Task: estimate the PBEsol + Landauer transport result for the Σ3 (111) symmetric tilt grain boundary about the [1-10] axis in CsCl-type NiAl, with Mo substituting for Ni (1.76 solute atoms per nm²) (remark: the same calculation in r2SCAN missed its lab check on pure metals' clean boundaries; may not be converged).
Answer: ΔRA relative to the clean boundary 0.31 fΩ m², RA 0.989 fΩ m², R̄ 51.7 % and areal Landauer conductance 0.5227 ×10¹⁵ S/m²

Task: estimate the RPBE on r2SCAN geometries result for Y migration by the vacancy mechanism in Ni2Al3 (P-3m1) (on Ni's site, paired with a vacancy of Ni) (remark: not checked against measurements; activation energies built on it missed their lab check).
Answer: migration barrier within the (001) plane 2.88 eV, E<sub>m</sub> (3D), upper bound 3.07 eV and maximum saddle-point energy of the dopant-moving jumps, with the lowest dopant–vacancy pair as zero 2.88 eV

Task: estimate the PBEsol ΔSCF on r2SCAN geometries result for a nearest-neighbor Li<sub>i</sub>–Be<sub>Ga</sub> pair in ZB gallium arsenide (charge 0, atom: As with 1 Be at 2.35 Å, 3 Ga at 2.46 to 2.49 Å and 1 Li at 2.68 Å, 2.3 Å from the defect) (remark: such values missed their lab check; one k-point can split like atoms by about 0.3 eV).
Answer: binding-energy shift of the As 3d photoemission peak from its position in the defect-free material -0.08 eV

Task: estimate the HSE06-D3(BJ)//r2SCAN+rVV10 result for the reaction PH2C(CH3)3(g) → PHC(CH3)3* + H* (dissociative adsorption; PHC(CH3)3 goes to the Ge rest atom and H to the Ge adatom) at an adatom and the nearest rest atom (bare Ge and bare Ge) on clean Ge(111)-2×2 with adatoms (1.66 nm² cell) (remark: r2SCAN+rVV10 missed its lab check on barriers).
Answer: E<sub>a</sub> from the adsorbed state 0.59 eV, transition-state energy relative to the separated reactants -0.49 eV, activation energy of the reverse reaction 0.81 eV and energetic span of the reaction path (largest rise from any state to a later one) 0.59 eV

Task: estimate the TASK result for a silicon vacancy close to the interface between a SiO<sub>2</sub> overlayer and 4H-SiC(1-100) (1.9 Å into the 4H-SiC from interface 1, at a site bonded to 4 C) (remark: one site in one model; the same calculation in HSE06 missed its lab check).
Answer: E<sub>t</sub> − E<sub>v</sub> (-2/-3), 4H-SiC 2.69 eV

Q: What does HSE06 on r2SCAN+rVV10 geometries give for HfO<sub>2</sub> (Pca2₁) doped with Ce at 12.5% of the cation sublattice ((111) film at +2% biaxial strain, one quasi-random Hf28Ce4O64 cell, lowest unconstrained path found for polarization reversal in 32 formula units) (remark: not checked against measurements)?
A: The barrier height for polarization switching is 38.8 meV per formula unit.

Task: estimate the PBEsol result for adsorbed O* on the (110) facet of ruthenium aluminide (RuAl) (Pm-3m) (unreconstructed, with the step along [1-11], on the vicinal (5 4 -1) surface with terraces 10.9 Å wide, one O per 10.3 Å of step, with O at the step, bonded to 1 Al of the step's edge, 1 Ru of the step's edge and 1 Ru of the terrace) (remark: not checked against measurements).
Answer: relative energy ΔE with respect to the most favorable terrace site -0.07 eV

Q: What does RPBE//rev-vdW-DF2 give for a SiH<sub>2</sub>I<sub>2</sub> adsorbate on Si-terminated NbSi<sub>2</sub>(10-12) bearing 16.3 F atoms nm⁻² (1.53 nm² cell) (remark: the same calculation in rev-vdW-DF2 missed its lab check on clean surfaces; the surface itself rearranges; it may split as it lands; an adsorbate has partly split; an adsorbed state may be short-lived; the layer has a lower arrangement that the search missed; may include a further rebuilding of the surface; it binds differently on the clean surface)?
A: The coverage-induced change in adsorption energy from the clean surface (positive if weaker) is 0.53 eV.

Task: estimate the PBE0-D3(BJ)/SMD//B3LYP-D4 result for the GeH<sub>2</sub>(OH)-SiH<sub>3</sub> + OH⁻ + N(CH<sub>3</sub>)<sub>4</sub>⁺ reaction (aqueous, Ge-Si cleavage, SiGe cluster model) (3 further explicit waters, etchant at 1 mol/L, its parts already together, associative path) (remark: this method missed its lab check).
Answer: ΔG<sub>PC</sub> relative to isolated reactants (T = 25 °C) 1.7 kJ/mol

Q: What does vdW-DF2 give for CH3CH2OH on clean Cu(110) (coverage 0.93 per nm², intact)?
A: The shortest interfacial O-Cu bond, adsorbate O to substrate Cu is 2.23 Å.

Task: estimate the r2SCAN+rVV10 result for one triplet O2 molecule in amorphous As2Se3 (at one cell's bottleneck, centred 2.51 Å from the nearest atom of the undisturbed glass, closest contact O to As 2.64 Å) (remark: not checked against measurements; a learned potential made the glass; the search can miss sites where the gas takes an electron or reacts; what the saddle joins is unconfirmed; the barrier is only a lower bound for its path).
Answer: activation energy for permeation, from the gas phase to the top of the easiest path through the glass 0.86 eV, diffusion activation energy E<sub>D</sub> (maximum along the most favourable pathway through the glass, measured from the most stable site) 0.98 eV and ΔE<sub>ZPE</sub> for the barrier to permeation 0.03 eV

Task: estimate the rev-vdW-DF2 result for adsorbed SiH<sub>3</sub>CH<sub>3</sub> on NiSi(111) (mixed Ni/Si termination, CO precoverage 8.6 nm⁻²) (1.16 nm² cell) (remark: this method missed its lab check on clean surfaces; the surface itself rearranges).
Answer: binding energy to the surface (negative if bound) -0.35 eV and coverage-induced change in adsorption energy from the clean surface (positive if weaker) 0.03 eV

Task: estimate the HSE06 on r2SCAN geometries result for an In atom (bonded to 5 O; 3.99 Å from the defect) at an O vacancy with one H 3.8 Å away (charge -1; as H on metal; the missing O was bonded to 3 In and 1 Zn; the metals nearest to the vacant site are Zn at 1.8 Å, In at 1.8 Å, In at 2.2 Å, Zn at 2.9 Å and In at 3.2 Å) in In-Zn-O in the amorphous phase (In:Zn at. ratio 2:1) (remark: such values missed their lab check, which had only other elements; a learned potential made the glass; it may ionize in a larger cell; metals trap two of the electrons, and in HSE06 such forms are almost never as stable as charge +1).
Answer: nuclear quadrupole interaction constant C_Q(¹¹⁵In) -154 MHz

Task: estimate the r2SCAN result for an In atom (bonded to 5 O; 3.69 Å from the defect) at an O vacancy (charge +2; the missing O was bonded to 1 In and 2 Ga; nearest metals Ga at 2.1 Å, Ga at 2.2 Å, In at 2.8 Å, In at 3.4 Å and In at 3.5 Å) in amorphous indium gallium zinc oxide with an atomic ratio of In:Ga:Zn = 3:1:1 (remark: not checked against measurements; a learned potential made the glass; without the cell's charged background, about 0.2 eV higher per unit of positive charge; with the core hole its sign may differ).
Answer: initial-state In 1s core-level shift (CLS) from the mean In binding energy in the defect-free film -0.28 eV and defect-induced initial-state shift in the In 1s binding energy of the same atom 0.03 eV

Task: estimate the optB86b-vdW on r2SCAN geometries result for Mg impurity in titanium disilicide (TiSi<sub>2</sub>) (Cmcm) (rich limits set by the pure elements or spontaneous vacancies, ignoring other compounds) (remark: not checked against measurements).
Answer: equilibrium interstitial diffusion activation energy Q in the Ti-rich limit, measured from its lowest-energy site 6.09 eV and equilibrium interstitial diffusion activation energy Q in the Si-rich limit, measured from its lowest-energy site 5.24 eV

Task: estimate the r2SCAN result for B on C's site at the C core of the 90° Shockley partial in SiC (F-43m) (Burgers vector 1/6⟨112⟩, line along ⟨110⟩, glide plane (111), core structure: glide set, with the double-period reconstruction, one defect per 12.3 Å of line) (remark: this method missed its lab check in Si).
Answer: binding energy to the dislocation (positive = attractive) at a Fermi level 0.52 eV above the VBM 2.00 eV and binding energy to the dislocation (positive = attractive) at a Fermi level 1.72 eV above the VBM 1.42 eV

Q: What does r2SCAN give for Ge diffusion via vacancies in ditungsten carbide (W<sub>2</sub>C) (P-31m) (on W's site, paired with a vacancy of W) (remark: not checked against measurements)?
A: The solute–vacancy binding energy (positive = attractive) is 1.53 eV.

Task: estimate the r2SCAN+rVV10 result for the reaction O-AlEt2* + H2O2 → O-AlEt(OOH)* + C2H6 (co-reactant's ligand exchange; following O-H* + AlEt3 → O-AlEt2* + C2H6; the grafted Al is bonded to one O and one OH of the surface) on low-cristobalite SiO<sub>2</sub>(101) carrying 4.9 single (Q³) SiOH groups per 100 Å² (1.63 nm² cell).
Answer: lower bound on the magnitude of the TS imaginary frequency 1152 1/cm

Task: estimate the r2SCAN+rVV10 result for single Sc atom on S-deficient freestanding monolayer 1T-PtS<sub>2</sub>, with a closest pair of S atoms removed from the top and bottom surfaces (where it lands, in a periodic sheet of 46 atoms).
Answer: top filled electronic level, measured from the vacuum level on the side where the atom sits -5.31 eV and E<sub>LUMO</sub> vs. vacuum level on the side with the atom -4.92 eV

Task: estimate the G0W0@ωB97X-D3(BJ)//ωB97X-D3(BJ) result for gaseous YCl2(NMe2) (name: dichloro(dimethylamido)yttrium) (remark: not checked against measurements).
Answer: IE of occupied level 7, numbered from the top with degenerate levels merged 12.3 eV, IE of occupied level 8, numbered from the top with degenerate levels merged 13.4 eV, IE of occupied level 9, numbered from the top with degenerate levels merged 14.2 eV, IE of occupied level 10, numbered from the top with degenerate levels merged 15.3 eV, IE of occupied level 11, numbered from the top with degenerate levels merged 15.9 eV and IE of occupied level 12, numbered from the top with degenerate levels merged 20.1 eV

Task: estimate the RPBE result for a Ga dangling bond back-bonded to three N atoms near the SiO<sub>2</sub>/GaN(1-100) interface (0.7 Å into the GaN from interface 2, total charge 0, reaction: Ga• + H2O → Ga-OH + H) (remark: one path at one site in one model; a doubtful saddle; no saddle lies above both ends; not checked against measurements).
Answer: reverse reaction barrier 0.00 eV

Task: estimate the HSE06 result for a substitutional chlorine impurity (Cl_O) in amorphous In-Ga-Zn-O of composition In:Ga:Zn = 3:2:1 (at an O site originally bonded to Ga at 1.88 Å, Ga at 1.89 Å, In at 2.25 Å, In at 2.29 Å) (remark: a learned potential made the glass; not checked against measurements; one site in one model; one of its charges may have a lower form; includes a lasting rearrangement of the glass).
Answer: (-/+) charge transition level below the CBM -0.61 eV

Q: What does r2SCAN give for an In atom (neighbours O at 2.07, 2.22, 2.27, 2.27 and 2.37 Å; H at 1.73 Å; nearest metal Zn at 2.90 Å; 1.73 Å from the defect) at an O vacancy with one H 3.4 Å away (charge -1; as H on metal; the missing O was bonded to 3 In and 1 Zn; the metals nearest to the vacant site are In at 1.7 Å, Zn at 2.0 Å, Zn at 2.2 Å, Zn at 2.7 Å and Zn at 3.0 Å) in In-Zn-O in the amorphous phase (In:Zn at. ratio 1:3) (remark: not checked against measurements; a learned potential made the glass; it may ionize in a larger cell; metals trap two of the electrons, and in HSE06 such forms are almost never as stable as charge +1; without the cell's charged background, about 0.2 eV higher per unit of positive charge; with the core hole its sign may differ)?
A: The initial-state In 1s core-level shift (CLS) from the mean In binding energy in the defect-free film is -0.08 eV and the defect-induced initial-state shift in the In 1s binding energy of the same atom is 0.04 eV.

Task: estimate the r2SCAN result for a Ga atom (bonded to 5 O at 1.84 to 1.98 Å) in Ga<sub>2</sub>O<sub>3</sub> in the amorphous state (defect-free, quenched sample 7) (remark: such values missed their lab check; a learned potential made the glass).
Answer: NQCC C_Q for Ga-71 -16.8 MHz and η (EFG) 0.36